Simulation summary

formula; symmetry; system; theory; strain energy per atom [meV atom⁻¹]; direction-averaged in-plane stress σip (positive for tension) [GPa]
Hf4C3N; R-3m; +1% biaxial strain in the (0001) plane; PET-OMAD-S (machine-learned potential); 3.488; 4.608